formula; space group; case; functional; remark; energy per atom referenced to the P-6m2-ordered phase with 33% unlike pairs [meV/atom]
scandium tantalum indium carbide ScTaInC; P-6m2; P-6m2-type order, 0% pairs of dissimilar atoms; PET-MAD-S 1.6 (machine-learned potential); -; 63.30
In2SeS; P-6m2; P-6m2-type order, 0% pairs of dissimilar atoms; DFT (LDA); doubtful: it includes the strain energy of another functional's geometry; -0.619
TaAsCl; P-3m1; -; DFT-PBE; doubtful: it includes the strain energy of another functional's geometry; 8.749
Al2SeS; P-6m2; P-6m2 order with 0% unlike pairs; MACE-MPA-0 (machine-learned potential); doubtful: it includes the strain energy of another functional's geometry; -6.045
Ga2SeS; P3m1; P3m1-type order, 33% pairs of dissimilar atoms; PBE+D3(BJ); -; -0.566